Simulation summary

At the HSE06 level, Cr on Si's site in 4H-SiC in P63mc (4H polytype, charge -2, spin 2, on the quasi-cubic site of Si, about C3v symmetry, nucleus: Si with 4 C at 1.81 to 1.90 Å, 3.08 Å from the atom with the most spin, mean of 6 alike) shows a net spin on the atom (in its Voronoi cell) of 0.035 electrons, a net s spin on the atom (in its PAW sphere) of 0.004 electrons, a net p spin on the atom (in its PAW sphere) of 0.005 electrons and a net d spin on the atom (in its PAW sphere) of 0.006 electrons.

According to BEEF-vdW + harmonic transition-state theory on rescaled rev-vdW-DF2 geometries and vibrations, N diffusion into the Mo(110) surface (1.8 N atoms/nm², from the lowest-energy site within 2.15 Å below the surface to the lowest-energy site at a depth of 2.15–4.3 Å) has a log10 of the rate constant in s⁻¹ (200 °C) of -2.8, a log10 of the rate constant in s⁻¹ (300 °C) of -0.1 and a log10 of the rate constant in s⁻¹ (400 °C) of 1.8.

According to rev-vdW-DF2, a single Mo adatom on Si0.5Ge0.5(100)-(2×1), with one H on each dimer atom (including any reaction with the surface) (remark: the same calculation in r2SCAN+rVV10 missed its lab check; an atom lies within the surface; it reacts with the surface, and a lower structure may well be missing) has a binding energy against the free atom (positive if bound) of 3.26 eV.

At the HSE06 on r2SCAN geometries level, an O atom (bonded to 1 In and 2 Ga; 2.85 Å from the defect) at an O vacancy (charge 0; the missing O was bonded to 2 In, 1 Ga and 1 Zn; nearest metals Zn at 1.5 Å, In at 1.9 Å, Ga at 2.1 Å, In at 3.0 Å and Ga at 3.6 Å) in a-InGaZnO4 obtained at a quenching rate of 3 K ps⁻¹ (remark: such values missed their lab check; a learned potential made the glass; includes a lasting rearrangement of the glass) shows a quadrupole coupling C_Q of ¹⁷O of 4.52 MHz.

According to scalar-relativistic Hartree-Fock, the Cr + Nb system (two neutral atoms in free space) (lowest-lying state found, measured from the free-atom dissociation limit) (remark: not checked against measurements) has an interaction energy (2 Å apart) of 2.544 eV.

At the r2SCAN+rVV10//rev-vdW-DF2 level, F adatom on the Ru(0001) surface with an initial O areal density of 9.8 nm⁻² (periodic surface cell of 1.02 square nanometres) (remark: the same calculation in rev-vdW-DF2 missed its lab check on clean surfaces) shows an adsorption energy (negative if bound) of -3.84 eV and a change in adsorption energy from the clean surface (positive if weaker) of 0.37 eV.

At the HSE06 level, a vacant O site near the interface of the HfO2/SiO2 stack on the (001) face of Si (2.6 Å into the amorphous SiO2 from interface 3, the second interface of SiO2 with HfO2, at a site bonded to 1 Hf + 1 Si) (remark: one site in one model; shallow levels aren't counted) shows a stable charge with the Fermi level at the VBM of Si of 2 e and a stable charge with the Fermi level at the CBM of Si of 0.00 e.

According to HSE06 on r2SCAN geometries, a Ga atom (neighbours O at 1.81, 1.85 and 1.88 Å; nearest metal Ga at 2.99 Å; 1.68 Å from the defect) with the most spin in its sphere at an O vacancy (charge +1; the missing O was bonded to 1 In and 2 Ga; nearest metals Ga at 1.6 Å, Ga at 1.7 Å, In at 2.6 Å, Ga at 3.3 Å and In at 3.7 Å) in amorphous In-Ga-O with In:Ga = 1:5 (remark: not checked against measurements; a learned potential made the glass; this method's Ga and In couplings were 30 to 70% too small in two measured radicals; the isotropic part lacks core polarization; this form is never the stable one in HSE06) has an isotropic ⁶⁹Ga hyperfine coupling of 1859 MHz, a principal ⁶⁹Ga hyperfine value (smallest in size) of 1787 MHz, a principal ⁶⁹Ga hyperfine value (middle in size) of 1788 MHz and a principal ⁶⁹Ga hyperfine value (largest in size) of 2002 MHz.

According to r2SCAN, one O atom captured by the Si monovacancy in orthorhombic Ni2Si in Pnma (O coordination: 1 Si + 4 Ni) (remark: rough, from a coarse k-mesh) has a relaxation volume of 1.9 Å³.

According to CCSD(T)//ωB97X-D3(BJ), the SiF3 + SiF3 dissociation channel of the isolated Si2F6 molecule (parent molecule: hexafluorodisilane) (remark: not checked against measurements) has a bond dissociation energy at 0 K of 3.71 eV.

At the r2SCAN with HSE06 band edges level, a vanadium-for-Be substitution in alpha-BeO (remark: this method missed its lab check) shows a highest stable charge of 3 e.

At the ωB97M-V//PBE0-D3(BJ) in PySCF level, the gas-phase reaction SiHCl3 → SiCl2 + HCl (remark: not checked against measurements) shows a reaction enthalpy at 298 K of 223.2 kJ/mol.

According to one-shot HSE06 on r2SCAN+rVV10 orbitals and geometries, a free-standing (001) film of 6 cation layers cut from anatase (I41/amd) TiO2 (2×2 cell, with 8 H2O taken up on each face per 57 Å² cell) (remark: not checked against measurements; some molecules are loosely bound and turn easily; sensitive to the arrangement of H; one-shot gaps come out too wide in this compound; the k-mesh can miss a band edge) has an electron affinity (from the bulk band edge, mean of both faces) of 3.06 eV.

At the HSE06 level, a peroxo species hosting self-trapped holes (charge state +2) in amorphous In-Ga-Zn-O (cation composition 1:3:2) (on atoms no more than a few Å from an O site at the VB top that originally had Zn–O bonds of 1.89 and 1.98 Å and one In–O bond of 2.04 Å) (remark: a learned potential made the glass; not checked against measurements, and a related check on crystals missed; one site in one model) shows a transition level below conduction band (+2/0) of 1.83 eV and a transition level above valence band (+2/0) of 0.90 eV.

At the r2SCAN+rVV10//rev-vdW-DF2 level, solid Mo(C5H5)(CF3)(CO)3 (CF3 has SMILES F[C-](F)F) (molecular crystal, space group P1, 1 formula unit per primitive cell) (remark: the same calculation in rev-vdW-DF2 missed its lab check on differences between like compounds) shows a static sublimation energy (no vibrations) of 104.3 kJ/mol and a sublimation enthalpy at 298 K of 99.3 kJ/mol.

According to PBE0-D3(BJ)//ωB97X-D3(BJ), the ionizing collision of an electron with a free GeHFCl molecule producing GeHF + Cl⁺ + 2e (remark: not checked against measurements) has a thermochemical threshold energy at 0 K of 15.65 eV.

According to transition-state theory on rev-vdW-DF2//r2SCAN+rVV10, the reaction [C6H4N3]* + MoO2Cl2 → Cl* + [C6H4N3]MoO2Cl* at a full inhibitor layer of benzotriazole (bound by benzotriazole → C6H4N3* + ½ H2; 5.0 per nm²), less one molecule per cell, on clean TiN(100) (1.78 nm² surface unit cell, gas-phase pressure of 10 Pa) (remark: not checked against measurements; an unconfirmed saddle; its electronic state is in doubt; with estimated vibrations) has a log10 of the rate constant of the reaction from the adsorbed state in s⁻¹ (400 °C) of -2.6.

At the r2SCAN+rVV10 level, the reaction O-H* + SiH3(NiPr2) → O-SiH3* + HNiPr2 (first ligand exchange) on hydroxylated alpha-Al2O3 (0001) surface with 15.3 bridging OH groups per square nanometre (1.37 nm² simulation cell) shows a length of the new Si-O bond in the product of 1.62 Å.

According to ωB97M-V//r2SCAN+rVV10, the reaction O-H* + GeH4 → O-GeH3* + H2 on OH-terminated amorphous HfO2 (6.7 OH nm⁻²) (1.19 nm² periodic slab model) (remark: r2SCAN+rVV10 missed its lab check on barriers; one patch of a glass that a learned potential made) has an activation barrier (from the adsorbed state) of 1.61 eV and a transition-state energy (relative to the separated reactants) of 1.15 eV.

According to r2SCAN, a Zn atom (neighbours O at 1.92, 1.97, 2.03 and 2.03 Å; nearest metal Zn at 2.85 Å; 5.23 Å from the defect) at an O vacancy (charge +1; the missing O was bonded to 1 Ga and 3 Zn; nearest metals Ga at 2.0 Å, Zn at 2.2 Å, Zn at 2.3 Å, Zn at 2.7 Å and Zn at 3.3 Å) in amorphous Ga-Zn-O with Ga:Zn = 1:2 (remark: a learned potential made the glass; this form is never the stable one in HSE06) has a net s spin on the atom (in its PAW sphere) of 0.002 electrons, a net p spin on the atom (in its PAW sphere) of 0.001 electrons and a net d spin on the atom (in its PAW sphere) of 0.000 electrons.

At the r2SCAN+rVV10 level, h-BN-like AlN with 8.33% La substitution on the cation sublattice, layers constrained to be planar (epitaxially strained to the (0001) plane of the wurtzite phase at 0% biaxial strain, single Al44La4N48 SQS) (remark: not checked against measurements) shows an energy relative to the wurtzite film of 445.9 meV per formula unit.

According to r2SCAN+rVV10, the tetragonal (P42/nmc) phase of HfO2 with cation-site Nb on 12.5% of cation sites and anion-site N on 6.25% of anion sites (stress-free, Hf28Nb4O60N4 SQS supercell, one configuration) has an effective coordination number of N of 2.6 and a mean bond length of N of 2.015 Å.

According to HSE06 on r2SCAN geometries, an O atom (bonded to 4 In; 3.69 Å from the defect) at interstitial H (charge -1; as H on metal; nearest metals In at 1.8 Å, In at 2.0 Å, In at 2.2 Å, In at 3.0 Å and In at 3.4 Å) in In2O3 (amorphous) (remark: such values missed their lab check; a learned potential made the glass; usually not the lowest form at this charge; includes a lasting rearrangement of the glass) has a quadrupole coupling C_Q of ¹⁷O of 1.46 MHz.

At the transition-state theory on rev-vdW-DF2//r2SCAN+rVV10 (no better than guessing on published processes) level, the initial uptake of tetrakis(dimethylamido)hafnium after the inhibitor (dimethylamino)trimethylsilane (100 Pa; a full layer wherever it stays) on TiN(111), with a full layer of NH in the places of the next N versus amorphous HfO2 with 6.7 OH per nm² (precursor at 10 Pa) (remark: this method missed its lab check on sticking probabilities; first steps on ideal surfaces, not a film's selectivity; one patch of a glass that a learned potential made; the limits are for a further step that takes 1 s or no time; this approach missed its lab check on selectivity; uptake on HfO2 is rough) shows a lower limit of log10 of the uptake rate on NH-covered TiN over that on HfO2 (150 °C) of -3.1, a lower limit of log10 of the uptake rate on NH-covered TiN over that on HfO2 (250 °C) of -2.0, a upper limit of log10 of the uptake rate on NH-covered TiN over that on HfO2 (150 °C) of 9.9 and a upper limit of log10 of the uptake rate on NH-covered TiN over that on HfO2 (250 °C) of 8.3.

According to ωB97X-D3(BJ), gaseous Pt(CO)2(NH3)⁺ (doublet, cation of: amminedicarbonylplatinum) has a Hirshfeld charge on the Pt atom of 0.35 e, a least positive Hirshfeld charge on one carbonyl ligand of 0.14 e, a most positive Hirshfeld charge on one carbonyl ligand of 0.15 e, a Hirshfeld charge on the ammine ligand of 0.37 e, a Hirshfeld spin population on the Pt atom of 0.74 and a lowest Hirshfeld spin population on one carbonyl ligand of 0.10.

At the PBE0-D3(BJ)/SMD//B3LYP-D4 level, the aqueous cleavage of the Si-Si bond of Si(OH)3-SiH3 (a cluster model of silicon) by F⁻ (3 further explicit waters, etchant at 1 mol/L, associative path) (remark: this method missed its lab check) shows a Gibbs energy of the reactant complex relative to the separated reactants (25 °C) of 6.8 kJ/mol, a Gibbs energy of the first transition state relative to the separated reactants (Si-F forms, 25 °C) of 46.0 kJ/mol, a Gibbs energy of the first intermediate relative to the separated reactants (adduct, 25 °C) of 32.2 kJ/mol, a Gibbs energy of the second transition state relative to the separated reactants (Si-Si breaks, 25 °C) of 51.3 kJ/mol, a Gibbs energy of the second intermediate relative to the separated reactants (with the bond broken and a new group on the center, 25 °C) of 20.9 kJ/mol and a Gibbs energy of the third transition state relative to the separated reactants (H transfer, 25 °C) of 21.1 kJ/mol.

At the r2SCAN+rVV10 level, the reaction O-H* + Ru(dmpd)2 → O-Ru(dmpd)* + Hdmpd (Ru(dmpd)2 = bis(2,4-dimethylpentadienyl)ruthenium) on methylated amorphous SiO2 (a model of SiOCH), with 2.8 Si-CH3 and 1.4 OH per nm² (1.45 nm² cell) (remark: one patch of a glass that a learned potential made; the slab may have a lower form) shows a length of the new Ru-O bond in the product of 1.93 Å.

According to HSE06 ΔSCF on r2SCAN+rVV10 geometries, a Cl atom (in Cl2MoO2; bonded to Mo, and to Ga of the surface) of reacted MoO2Cl2 (split into ClMoO2 (on Ga and N) and Cl (on Ga)) on clean GaN(10-10) (θ = 1.01 nm⁻²) (remark: its lab check passed, but had no case like this; other products may be lower) has a core-level Cl 2p3/2 binding energy (from the vacuum level of the adsorbate-free surface, calibrated to one measured line) of 203.90 eV.

According to r2SCAN+rVV10//rev-vdW-DF2, the reaction Al(N(CH3)2)F* → AlF* + N(CH3)2* on Al/Rh-terminated RhAl(110) (remark: this method puts whole depositions too far uphill) has a reaction energy (each species adsorbed separately) of 0.38 eV.

According to PBEsol ΔSCF on HSE06 geometries, a Si atom (bonded to 1 H at 1.57 Å and 3 Si at 2.39 to 2.44 Å; bonded to the added H; 1.5 Å into the Si from the interface) at interstitial H (charge -1; 0.7 Å into the Si from the interface) in a stack of Si4O5N2 on Si(001) (remark: atoms' shifts narrowly missed their lab check; one small model of the interface; the frozen core made Si's shifts 12% too large in test molecules) has a core-level Si 2p binding-energy shift (relative to the same atom without the defect) of -0.43 eV, an initial-state part of the Si 2p shift (relative to the same atom without the defect) of -0.54 eV and a final-state (screening) part of the Si 2p shift (relative to the same atom without the defect) of 0.11 eV.

According to r2SCAN-D4//ωB97X-D3(BJ), the gas-phase dissociative electron attachment e⁻ + WOCl3 → WOCl2⁻ + Cl (remark: not checked against measurements) has a thermochemical threshold energy at 0 K of 2.10 eV.

At the r2SCAN+rVV10 level, the reaction N-H* + TiBr4 → N-TiBr3* + HBr on non-crystalline Si3N4 with 4.3 surface NH2 and 4.3 surface NH per square nanometer (1.16 nm² periodic slab model) (remark: this method missed its lab check on barriers; its edge-sharing tetrahedra may be unusually reactive; one patch of a glass that a learned potential made; the saddle may be that of another motion; the slab has a lower form) shows a transition-state energy (relative to the separated reactants) of -0.49 eV.